RPBE predicts that Mn on a lattice site in niobium (remark: the same calculation in PBEsol missed its lab check) has a principal value of the isotropic elastic dipole tensor, P (positive = expansive) of -7.8 eV.
ωB97M-V//PBE0-D3(BJ) gives the gas-phase reaction TiEt(OMe)3 → TiH(OMe)3 + C2H4 (remark: not checked against measurements) a 298 K reaction enthalpy of 120.4 kJ/mol, a reaction Gibbs free energy at 298 K and 1 bar of 78 kJ/mol, a reaction Gibbs free energy at 500 K and 1 bar of 48 kJ/mol and a reaction Gibbs free energy at 700 K and 1 bar of 17 kJ/mol.
PBE0-D3(BJ) predicts that gaseous [TaCl5]2 has a total dipole moment of 0.00 D, an energy of the highest-lying occupied molecular orbital of -9.09 eV, a calculated H-L gap of 5.09 eV, a ZPE of 37.4 kJ/mol, a S°_298 of 612 J/(mol K) and a harmonic IR peak position of the most intense band of 405 cm⁻¹.
HSE06 on r2SCAN geometries gives an O atom (bonded to 3 Ga; 3.51 Å from the defect) at an O vacancy holding two H (charge 0; as two H on metals; the missing O was bonded to 4 Ga; nearest metals Ga at 1.8 Å, Ga at 2.1 Å, Ga at 2.2 Å, Ga at 2.3 Å and Ga at 3.2 Å) in amorphous Ga2O3 (remark: such values missed their lab check; a learned potential made the glass) a ¹⁷O quadrupole coupling C_Q (eQV_zz/h) of 7.12 MHz.
r2SCAN+rVV10 gives the reaction N-H* + Ru(tmm)(CO)3 → N-Ru(CO)3(tmm·H)* (Ru(tmm)(CO)3 = tricarbonyl(trimethylenemethane)ruthenium) at a full inhibitor layer of trichloro(propyl)silane (bound by Si(nPr)Cl3 + H* → SiC3H7Cl2* + HCl; 2.6 per nm²) on amorphous Si3N4 film surface with NH2 and NH site densities of 4.3 and 4.3 nm⁻², respectively (lateral cell area: 1.16 nm²) (remark: not checked against measurements; its edge-sharing tetrahedra may be unusually reactive; one patch of a glass that a learned potential made; the slab has a lower form) an E(adsorbed products) − E(separated reactants) of 2.15 eV.
HSE06+D3(BJ)//r2SCAN+rVV10 gives a 2-atom Rh cluster on monolayer MoSe2 (unreacted with the surface) (remark: the same calculation in r2SCAN+rVV10 missed its lab check; rests on an intact structure that is metastable against reacting with the surface) an energy of the heaped or upright form less the flat-lying form of 1.34 eV.
DLPNO-CCSD(T)/CBS//B3LYP-D4 plus ωB97M-V/SMD solvation predicts that the aqueous cleavage of the Si-O bond of Si(OSiH3)2F-OSiH3 (a cluster model of SiO2) by HF with H3O⁺ (3 further explicit waters, etchant at 1 mol/L, its parts already together, associative path) (remark: this method missed its lab check; in ωB97M-V/SMD it lies below a neighboring minimum, so is no barrier from that side) has a free energy of the third transition state (Si-O bond breaking) with respect to the isolated reactants at 25 °C of 51.4 kJ/mol.
r2SCAN+rVV10 on rev-vdW-DF2 geometries gives an ordered monolayer of the aminosilane C22H49NSi (O-H* + R-SiMe2(NMe2) → O-SiMe2R* + HNMe2, R = octadecyl) on OH-terminated α-Al2O3(0001) with a bridging OH density of 15.3 nm⁻² (areal density 3.41 nm⁻², 2-molecule supercell) (remark: not checked against measurements) an energy of reaction per attached molecule starting from the unfunctionalised substrate and the gas (negative if downhill) of -0.83 eV.